triclinic ordered Pt5Sn0.5Ge0.5 (space group P-1); DFT (PBEsol); density of states within about 0.4 eV of the Fermi level 0.806 states/eV per atom; shear modulus (Hill average) 37.39 GPa; Young's modulus (Hill average) 106.7 GPa; Poisson's ratio (Hill average) 0.427; longitudinal speed of sound in a polycrystal 3.905 km/s; transverse speed of sound in a polycrystal 1.393 km/s
Co2CuAl2 (space group Cm); r2SCAN meta-GGA; density of states within about 0.4 eV of the Fermi level 0.507 states/eV per atom; spin polarisation near the Fermi level -34.35 %; largest spin moment on one atom 1.603 μB
hexagonal lutetium scandium boride Lu3ScB8 (space group P6/mmm), under biaxial strain of -1% in the (11-20) plane; r2SCAN+SOC; density of states within about 0.4 eV of the Fermi level 0.259 states/eV per atom; energy relative to the unstrained cell 3.331 meV/atom; mean in-plane stress, positive in tension -5.002 GPa
3R-NbS2 (space group R3m); r2SCAN+D3(BJ); density of states within about 0.4 eV of the Fermi level 0.695 states/eV per atom; highest zone-centre vibration of the computed cell 392.7 cm⁻¹
triclinic Zr3CuAu2Ga3Sn3 (space group P-1), under biaxial strain of -3% in the (010) plane; DFT-LDA; density of states within about 0.4 eV of the Fermi level 0.426 states/eV per atom
Ga4In2N4SbP (space group Cm); DFT (PBEsol); density of states within about 0.4 eV of the Fermi level 0.201 states/eV per atom; shear modulus (Hill average) 48.69 GPa; Young's modulus (Hill average) 127.1 GPa; highest zone-centre vibration of the computed cell 654.2 cm⁻¹; Poisson's ratio (Hill average) 0.305; longitudinal speed of sound in a polycrystal 5.278 km/s
triclinic intermetallic V10NiPt (space group P-1); HSE06 hybrid DFT; density of states within about 0.4 eV of the Fermi level 0.636 states/eV per atom
trigonal manganese iron hafnium antimonide Mn2FeHf3Sb6 (space group P-31m); WC; density of states within about 0.4 eV of the Fermi level 0.724 states/eV per atom; spin polarisation near the Fermi level -17.68 %; largest spin moment on one atom 3.590 μB
Mg2NbPb (space group C2/m); HISS; density of states within about 0.4 eV of the Fermi level 0.370 states/eV per atom
pyrite iridium oxide; DFT (PBEsol); density of states within about 0.4 eV of the Fermi level 0.612 states/eV per atom
L12 PtCu3; r2SCAN meta-GGA; density of states within about 0.4 eV of the Fermi level 0.436 states/eV per atom
TiCr3N4 (space group Pm-3m); DFT (PBEsol) (remark: not the ground state); density of states within about 0.4 eV of the Fermi level 0.719 states/eV per atom; spin polarisation near the Fermi level 48.71 %; shear modulus (Hill average) 157.6 GPa; Young's modulus (Hill average) 395.8 GPa; highest zone-centre vibration of the computed cell 546.2 cm⁻¹; largest spin moment on one atom 2.016 μB
TaW3Ni2 (space group Fmm2); HSE06 hybrid DFT; density of states within about 0.4 eV of the Fermi level 0.594 states/eV per atom; highest zone-centre vibration of the computed cell 362.5 cm⁻¹; energy of mixing from W2Ni and Ta2Ni in the I4/mcm structure -14.47 meV/atom
tetragonal manganese platinum nitride Mn3PtN (space group P-4m2); PBEsol+SOC; density of states within about 0.4 eV of the Fermi level 0.815 states/eV per atom; largest spin moment on one atom 2.784 μB; largest orbital moment on one atom, in size 0.046 μB
monoclinic La3Bi6SbAs2 (space group C2/m), under biaxial strain of -1% in the (010) plane; HSE06 hybrid DFT; density of states within about 0.4 eV of the Fermi level 0.464 states/eV per atom; energy relative to the unstrained cell 2.198 meV/atom; mean in-plane stress, positive in tension -1.234 GPa
tetragonal intermetallic Ir4PdAuZn6 (space group I4/mmm); vdW-DF3-opt2; density of states within about 0.4 eV of the Fermi level 0.476 states/eV per atom
Pt9MgAl2 (space group P-3m1); SCAN+rVV10; density of states within about 0.4 eV of the Fermi level 0.530 states/eV per atom
monoclinic vanadium pentasulfide (V2S5) (space group C2/c); DFT (PBEsol); density of states within about 0.4 eV of the Fermi level 0.464 states/eV per atom; spin polarisation near the Fermi level 14.64 %; largest spin moment on one atom 1.488 μB
SrPdAl3 (space group Fmm2); SCAN+rVV10; density of states within about 0.4 eV of the Fermi level 0.430 states/eV per atom
tetragonal intermetallic CaY2Ag2Au (space group I4mm); r2SCAN+D3(BJ)-ATM; density of states within about 0.4 eV of the Fermi level 0.618 states/eV per atom
trigonal intermetallic Pd9Al2Sn (space group P-3m1); r2SCAN meta-GGA; density of states within about 0.4 eV of the Fermi level 0.637 states/eV per atom; highest zone-centre vibration of the computed cell 231.7 cm⁻¹
orthorhombic Tl2O2ClI (space group Pmm2); DFT-LDA; density of states within about 0.4 eV of the Fermi level 0.176 states/eV per atom
AgPtCuAl (space group Pmmm); r2SCAN meta-GGA; density of states within about 0.4 eV of the Fermi level 0.336 states/eV per atom; highest zone-centre vibration of the computed cell 263.4 cm⁻¹
orthorhombic intermetallic BaMgZnGa2 (space group F222); PBEsol+D3(BJ); density of states within about 0.4 eV of the Fermi level 0.508 states/eV per atom